Calculated properties

[ωB97X-D3(BJ)] gas-phase addition reaction of CrO2Cl2 with N2H4 giving CrO(NH2NH)(OH)Cl2 (remark: spin-contaminated; hybrids probably favor this open-shell state too much): partial charge on the product's chromium atom (Hirshfeld scheme) = 0.63 e